gas-phase ligand exchange between BCl$_3$ and Zn(C$_2$H$_5$)$_2$ to form BCl$_2$CH$_2$CH$_3$ and Zn(C$_2$H$_5$)Cl by ωB97X-D3(BJ) → B-Cl distance (reacting bond in the first reactant) 1.74 Å, B-Cl Mayer bond order (reacting bond in the first reactant) 1.33, Hirshfeld charge on the B in the first reactant 0.16 e, Zn-C distance (reacting bond in the second reactant) 1.96 Å, Zn-C Mayer bond order (reacting bond in the second reactant) 0.97, Hirshfeld charge on the Zn in the second reactant 0.48 e